Calculated properties

TiVGe4 (F222), Nb substituting for V, 1 in 6 by MACE-MPA-0 (machine-learned potential) => substitution energy E_sub -0.64 eV
rhombohedral Li4Ag2PbBi (#160), In incorporated on the Li sublattice (next to 4 Ag and 4 Li), 1 out of 16 by PBE (remark: doubtful: it includes the strain energy of another functional's geometry) => substitution energy E_sub 0.92 eV
tetragonal Al4PAs2Sb (#111), Te incorporated on the P sublattice, 1 out of 4 by PBEsol+D3(BJ) (remark: doubtful: it includes the strain energy of another functional's geometry) => substitution energy E_sub 0.94 eV
tetragonal FePtPd2Ni4 (#99), Al incorporated on the Pt sublattice, 1 out of 4 by r2SCAN => substitution energy E_sub -1.48 eV
monoclinic ordered Ge0.625Si0.375 (#8), P incorporated on the Ge sublattice (site 3 of 5), 1 out of 20 by SevenNet-l3i5 (machine-learned potential) => substitution energy E_sub -0.03 eV
monoclinic AgAl5 (#12), Pd incorporated on the Ag sublattice, 1 out of 6 by PET-OMAD-S (machine-learned potential) => substitution energy E_sub -1.50 eV
orthorhombic TiPN3 (#38), O incorporated on the N sublattice (next to 1 P), 1 out of 18 by r2SCAN (remark: doubtful: it includes the strain energy of another functional's geometry) => substitution energy E_sub -2.80 eV
Mg2Zn2SeTe3 (Pm), Sb substituting for Te (site 3 of 3), under +2% of biaxial strain in the (001) plane ({0001} on the underlying hexagonal axes), 1 in 12 by PBEsol => substitution energy E_sub 2.14 eV